* HfCp2Me2 adsorbed on bare W(110), coverage 0.88 per nm², reacted: split into HfC10H10 (on W) and 2 × CH3 (on W), 4 Hf-C bonds opened: rev-vdW-DF2 (remark: the same calculation in r2SCAN+rVV10 missed its lab check; other products may be lower) energy change on reactive adsorption of the gas-phase molecule (negative if exothermic) -2.92 eV
* Ru(0001), with a quarter layer of O in hcp hollows (2×2), O atom (bonded to Mo, and to 2 Ru of the surface) of intact adsorbed MoO2Cl2, coverage 0.99 per nm²: r2SCAN ΔSCF on r2SCAN+rVV10 geometries (remark: its lab check passed, but had no case like this; at best metastable, as a reacted form is lower) O 1s binding energy (referenced to the Fermi level, calibrated to one measured line) 529.80 eV
* pristine copper (111) substrate, Sn atom (in Br2Sn; bonded to 2 Br, and to 3 Cu of the surface) of reacted SnBr4 (split into Br2Sn (on Cu) and 2 × Br (on Cu)), surface coverage 1.14 nm⁻²: r2SCAN ΔSCF on r2SCAN+rVV10 geometries (remark: its lab check passed, but had no case like this; its calibration, in a metal, may not carry over; other products may be lower) Sn 3d5/2 binding energy (referenced to the Fermi level, calibrated to one measured line) 485.76 eV
* Ir(Me-amd) adsorbed on Si-terminated IrSi(011) (axes b < a < c), Me-amd: N,N'-dimethylacetamidinate: rev-vdW-DF2 q_ads (Bader) -1.08 e, Δφ on adsorption at 1.57 nm² per adsorbate -0.95 eV, highest harmonic vibrational frequency of the adsorbate 3079 cm-1
* CaTiO3-based perovskite alloy with 1 La on the Ca sublattice and 1 Al on the Ti sublattice per 8 formula units, single SQS realization, relaxed to zero stress then held at constant strain, P1 symmetry, a ≤ b ≤ c in the pseudocubic frame, monodomain state at 0 K: DFT (PBEsol) (remark: the same calculation in r2SCAN+rVV10 missed its lab check; the cell is polar, so this may be a frozen ferroelectric's response; r2SCAN+rVV10 overestimates undoped CaTiO3's permittivity) large-signal permittivity along b over ±1 MV/cm 149, ΔPb at 1 MV/cm (stiffer polarity) 11.47 μC cm⁻², stored energy density at 1 MV/cm along the b axis for the stiffer field polarity 4.39 J/cm³, field-induced polarization at 1 MV/cm along b in the softer sense 14.70 μC cm⁻², stored energy density U under an electric field of 1 MV/cm in the more polarizable sense along b 5.08 J/cm³
* amorphous oxide of In and Zn in the atomic ratio 1:2, O atom (bonded to 1 In and 3 Zn; 3.10 Å from the defect) at interstitial H (charge -1; as a hydroxyl; nearest metals Zn at 2.4 Å, In at 2.4 Å, In at 2.8 Å, Zn at 3.0 Å and In at 3.0 Å): HSE06 on r2SCAN geometries (remark: such values missed their lab check; a learned potential made the glass; it may ionize in a larger cell; metals trap two of the electrons, and in HSE06 such forms are almost never as stable as charge +1) ¹⁷O quadrupole coupling constant (C_Q) -3.72 MHz
* Al+V co-substituted ZrO2 with the tetragonal P42/nmc structure (cation-site fractions: 9.38% Al, 9.38% V), zero pressure, one Zr26Al3V3O64 SQS: r2SCAN+rVV10 (remark: this method missed its lab check; the polar phase is strongly distorted; the tetragonal cell is distorted, and is tetragonal only on average) ΔE vs. Pca2_1 -51.1 meV per formula unit
* Al(N(CH3)2)3 adsorbed on Al/Ir-terminated IrAl(110): r2SCAN+rVV10//rev-vdW-DF2 (remark: the same calculation in rev-vdW-DF2 missed its lab check) binding energy to the surface (negative if bound) -3.18 eV, E_form using solid Al and CH4, NH3 and H2 gases as references 2.54 eV
* a-SiO2 with a surface OH coverage of 4.1 per nm², reaction [C4H10O2Si]H* + RuO4 → [C4H10O2Si]ORuO2(OH)* at a full inhibitor layer of butyltrihydroxysilane (bound by Si(nBu)(OH)3 + H* → SiC4H11O2* + H2O; 2.8 per nm²), less one molecule per cell,, A = 1.45 nm², P = 10 Pa: transition-state theory on optB88-vdW//r2SCAN+rVV10 (remark: not checked against measurements; an unconfirmed saddle; one patch of a glass that a learned potential made; the slab has a lower form; with estimated vibrations) base-10 logarithm of the per-site net rate in s⁻¹ at 150 °C, assuming no competing reactions -4.5, base-10 logarithm of the per-site net rate in s⁻¹ at 250 °C, assuming no competing reactions -3.6, base-10 logarithm of the per-site net rate in s⁻¹ at 350 °C, assuming no competing reactions -3.0
* diamond cubic silicon, cobalt interstitial (Co_i), most stable geometry for each charge state: HSE06 hybrid DFT formation energy change ΔE_form at the VBM for defect charge +1 and a -1.5% hydrostatic change in cell volume 42 meV, formation energy change ΔE_form at the VBM for defect charge +1 and a +1.5% hydrostatic change in cell volume -40 meV, ΔE_form (-2% biaxial strain, (001) plane, q = +1, EF at VBM) 167 meV, ΔE_form (+2% biaxial strain, (001) plane, q = +1, EF at VBM) 102 meV, ΔEf (q = +1, EF = E_VBM) at -1% strain under uniaxial stress along [110] 90 meV, ΔEf (q = +1, EF = E_VBM) at +1% strain under uniaxial stress along [110] 24 meV
* monoclinic ZrO2 in P21/c, Ru on Zr's site, net spin 1 μB at charge -3 and 0 μB at charge -4, in a metastable form at charge -4: r2SCAN meta-GGA (remark: one charge is never the lowest (negative U); it has rearranged away from the named sites; this method missed its lab check) (4-/3-) CTL above the VBM 4.13 eV, (4-/3-) CTL below the CBM 0.02 eV
* gas-phase reaction RhCp(cod) + NH3 → Rh(NH2)(cod) + CpH, cod: 1,5-cyclooctadiene: r2SCAN-D4//PBE0-D3(BJ) (remark: not checked against measurements) reaction enthalpy at 298 K 199.4 kJ/mol
* monoclinic hafnium dioxide in P21/c, oxygen monovacancy (V_O), charge -2, spin 1, on the O site with 4 Hf at a mean 2.20 Å, about C1 symmetry, nucleus: Hf with 7 O at 2.06 to 2.24 Å, 3.42 Å from the atom with the most spin: PBEsol on HSE06 geometries (remark: hardly checked against measurements for such a metal; the ground state is unsure; the orbital term is left out, and may be large; the isotropic part lacks core polarization) isotropic hyperfine coupling constant of ¹⁷⁷Hf 11.4 MHz, dipolar ¹⁷⁷Hf hyperfine coupling constant T (A∥ = a_iso + 2T) -0.48 MHz
* Al on N's site in a stack of monoclinic ZrO2(010) between TiN(001) electrodes with 5.5 more O per nm², 2.0 Å from the electrode's outermost atomic layer at interface 1, bonded to 5 Ti, 9.2×10¹³ cm⁻²: DFT (PBEsol) (remark: one site in one model; the defect moves or rebonds away from this site; includes another atom's leaving its site; not checked against measurements) formation energy at the electrode's Fermi level (against fcc Al and N2 molecules) -3.04 eV
* gas-phase dissociation PhPO3H2 → C6H6O2P (SMILES O=[P](O)c1ccccc1) + OH, parent molecule: phenylphosphonic acid: B2GP-PLYP-D3(BJ)//ωB97X-D3(BJ) (remark: not checked against measurements) ΔE_diss(0 K) 4.98 eV
* surface reaction PH(ads) → H(ads) + P(ads) on Si-terminated Mo3Si(110): optB88-vdW//rev-vdW-DF2 (remark: the same calculation in rev-vdW-DF2 missed its lab check) activation barrier relative to the adsorbed reactant 0.20 eV